compound & space group & case & functional & result \\
\hline
monoclinic ZrO₂ & - & fluorine replacing oxygen neighboring chlorine replacing oxygen (F_O–Cl_O), charge +1, spin 1/2, on the O site with 3 Zr at a mean 2.09 Å and the O site with 3 Zr at a mean 2.09 Å, about C1 symmetry, nucleus: Cl with 3 Zr at 2.45 to 2.64 Å, 1 F at 2.61 Å and 3 O at 2.69 to 2.79 Å, part of the defect, 2.45 Å from the atom with the most spin & PBEsol on HSE06 geometries & ³⁵Cl quadrupole coupling constant 10.6 MHz; net spin within the atom's Voronoi cell 0.019 electrons \\
4H-SiC & P6₃mc, No. 186 & interstitial fluorine neighboring chlorine replacing carbon (Fᵢ–Cl_C), 4H polytype, charge +1, spin 1/2, on the hexagonal site of C, about C1 symmetry, nucleus: Cl with 4 Si at 2.06 to 2.55 Å and 1 F at 2.18 Å, part of the defect, 2.55 Å from the atom with the most spin & HSE06 & ³⁵Cl quadrupole coupling constant -17.2 MHz; EFG asymmetry (Vxx − Vyy)/Vzz 0.64; net spin within the atom's Voronoi cell 0.023 electrons; local s-channel spin population (PAW-sphere projection) 0.007 electrons; p-orbital spin population in the atom's PAW sphere 0.005 electrons; d-orbital spin population in the atom's PAW sphere 0.003 electrons \\